First-principles data

mTASK predicts that a neutral Si vacancy in TaNbSi2P2 (space group P4mm) (24-atom cell) has a density of states within about 0.4 eV of the Fermi energy of 0.265 states/eV per atom.